Formula, Symmetry, Theory, Result
La4AgGeN, Cmcm, r2SCAN meta-GGA, principal component of the electric field gradient at the silver site 21.6 ×10²¹ V/m²; EFG asymmetry (Ag) 0.04; principal component of the electric field gradient at the germanium site -3.31 ×10²¹ V/m²; EFG asymmetry (Ge) 0.23; magnitude of the Ge quadrupole coupling constant 15.7 MHz; highest-frequency Ge NQR line 2.60 MHz
Y2IrAs, Amm2, r2SCAN meta-GGA, principal component of the electric field gradient at the arsenic site -8.80 ×10²¹ V/m²; EFG asymmetry (As) 0.29; magnitude of the As quadrupole coupling constant 66.2 MHz; highest-frequency As NQR line 33.5 MHz